Computed values

- Be2Ge2As3P [C2]: DFT (r2SCAN) energy of formation -0.27 eV per atom
- K2FeO4 [Pnma]: r²SCAN+U energy of formation -1.40 eV per atom [measured: formation enthalpy = -1027 kJ/mol]